Simulation summary

* rhombohedral GaLaO$_3$: r2SCAN meta-GGA ion-clamped dielectric constant 4.64, lowest zone-center optical phonon frequency 49 cm⁻¹, ω$_{max}$(Γ) with LO–TO splitting 712 cm⁻¹, average frequency of the IR-active modes 159 cm⁻¹
* Hf$_3$O$_{13}$Pb$_4$Te (R3m): HSE06 hybrid DFT computed lowest direct bandgap 3.22 eV, computed energy gap including spin-orbit interaction 2.36 eV
* CsHO$_4$SiSr (P2$_1$): r2SCANh (remark: without LO-TO splitting) top zone-centre optical mode 2734 cm⁻¹
* SnTe$_2$ (P$\bar{3}$m1), (0001) slab: r2SCAN meta-GGA work function 5.36 eV